DFT results

| Formula | Space group | Case | Functional | Remark | Surface energy σ [J m⁻²] |
|---|---|---|---|---|---|
| IrTe5 | C2/m | (010) surface, 4.1 Å film | r²SCAN+SOC | doubtful: it includes the strain energy of another functional's geometry | 0.3 |
| NaO2Tl | I4_1/amd, tetragonal | (101) facet, 12.8 Å film | r²SCAN+rVV10 | - | 0.8 |
| Cl3HgTl | Pnma, orthorhombic | (010) facet, 8.6 Å film | MS1 | doubtful: it includes the strain energy of another functional's geometry | 0.1 |
| BiInO3 | Pnma, orthorhombic | (001) facet, 8.4 Å film | DFT-r2SCAN | - | 0.9 |
| WPt5Cu4 | P4/mmm | (110) surface, 7.8 Å film | EAM (force field) | - | 2.4 |
| Sc7Rh2Se2 | Imm2 | (010) surface, 14.0 Å film | DFT-r2SCAN | - | 1.9 |
| Au2Si2Yb | I4/mmm, tetragonal | (100) facet, 10.6 Å film | PBEsol+D3(BJ) | doubtful: it includes the strain energy of another functional's geometry | 1.7 |
| Al3AsInSb3 | Cm, monoclinic | (010) facet, 10.8 Å film | DFT-r2SCAN | - | 0.6 |
| Al4CoCu2 | C2/m, monoclinic | (001) facet, 8.0 Å film | DFT-PBEsol | - | 1.2 |
| GaPd2SnSr | P4/nmm, tetragonal | (100) facet, 6.9 Å film | DFT-r2SCAN | - | 0.9 |
| AlBaInTe4 | P4/nbm, tetragonal | (100) facet, 12.8 Å film | DFT-HSE06 | - | 0.2 |
| NiScSn | Pnma, orthorhombic | (100) facet, 13.2 Å film | MACE-MPA-0 (machine-learned potential) | - | 1.4 |
| La2MgZn | P4/mmm, tetragonal | (110) facet, 5.3 Å film | vdW-DF-cx | doubtful: it includes the strain energy of another functional's geometry | 1.1 |
| AlCu5Pt4 | P-1, triclinic | (100) facet, 8.4 Å film | BEEF-vdW | doubtful: it includes the strain energy of another functional's geometry | 1.6 |
| In4SbTe3 | I4/mmm | (100) surface, 12.3 Å film | DFT-HSE06 | doubtful: it includes the strain energy of another functional's geometry | 0.2 |
| NiPd2Te2 | Ibam, orthorhombic | (010) facet, 16.9 Å film | DFT-PBEsol | - | 0.3 |